Calculated properties

1. Ag2PbS2 [No. 141]: SevenNet-0 (machine-learned potential) lowest optical-branch frequency at the BZ center (negative for an imaginary mode) -33.60 cm⁻¹
2. AuCo3Sn6 [No. 166]: HSEsol average volume per atom 18.5 Å³ per atom
3. Ba4Zn6AlTlSn8 [I-42m]: hybrid DFT (HSE06) ΔEf -0.43 eV per atom
4. MoPt [No. 51], +3% biaxial strain parallel to (001), zero out-of-plane strain: DFT (PBEsol) density of electronic states g(E) within roughly 0.2 eV on either side of the Fermi level 0.842 states/eV per atom, average electron speed at the Fermi level 3.335 10⁵ m/s, elastic strain energy 56.41 meV atom⁻¹, average in-plane stress (tensile positive) 18.53 GPa
5. BaN3Ru [No. 63]: TM density of electronic states g(E) within roughly 0.2 eV on either side of the Fermi level 0.345 states/eV per atom
6. CaScAu [P-62m]: hybrid DFT (HSE06) density of electronic states g(E) within roughly 0.2 eV on either side of the Fermi level 0.673 states/eV per atom
7. Ge14PbSi [No. 156]: DFT (PBEsol) ΔEf 0.07 eV per atom
8. Ag2Au5Mn [No. 139]: hybrid DFT (HSE06) (remark: doubtful: it includes the strain energy of another functional's geometry) ΔEf -0.15 eV per atom
9. LaLuMg2 [No. 225]: SevenNet-0 (machine-learned potential) average volume per atom 28.4 Å³ per atom
10. Cl6Cs2CuNi [No. 164]: PET-OMat-S (machine-learned potential) lowest optical-branch frequency at the BZ center (negative for an imaginary mode) -140.3 cm⁻¹
11. ordered GeSe0.5Te0.5 [No. 31]: evGW0@PBEsol calculated bandgap 0.66 eV
12. MgNbRuAl [F-43m]: DFT (PBEsol) (remark: doubtful) mh* (harmonic average over directions) 0.352 m_e
13. In2Ga2PSb3 [R-3m]: SevenNet-0 (machine-learned potential) lowest optical-branch frequency at the BZ center (negative for an imaginary mode) 20.29 cm⁻¹
14. BCCr2Ta [No. 26]: MACE-MPA-0 (machine-learned potential) ΔEf -0.09 eV per atom
15. Br2Cr2OS [No. 59], at a pressure of 1 GPa: r2SCAN+rVV10 average volume per atom 19.5 Å³ per atom
16. Au7Cu2In2 [C2/m]: DFT (r2SCAN) volumetric mass density 14.23 g/cc, ⟨dNN⟩ 2.685 Å, unit-cell edge length a 8.354 Å, length of lattice vector b 9.911 Å, c 5.384 Å, lattice angle β of the conventional cell 114.7 degrees